Simulation summary

At the HSE06 hybrid DFT level, AlInO6SnSr (R3) (-1% (11-20) biaxial strain) shows a computed band gap of 4.5 eV.
At the r2SCAN meta-GGA level, NbNi3 (Pmmn) (+0.8% biaxial strain in the (010) plane) (remark: without LO-TO splitting) shows a highest zone-center phonon frequency of 264 cm⁻¹.